When a surface Y atom (bonded to 6 O, and to O of the adsorbate; 1.2 Å below the adsorbate-free surface's top heavy atom) beside reacted MoO2Cl2 (split into ClMoO2 (on O and Y) and Cl (on Y)) on hydroxylated bixbyite Y2O3(111) surface with 3.1 bridging OH groups per nm² (coverage 0.52 per nm²) is calculated with HSE06 ΔSCF on r²SCAN+rVV10 geometries (remark: its lab check passed, but had no case like this; its calibration, in a metal, may not carry over; other products may be lower; less sure for a transition metal in a compound), the Y 3d5/2 BE (vs. E_vac of the adsorbate-free surface, one-point calibration to experiment) is 160.44 eV.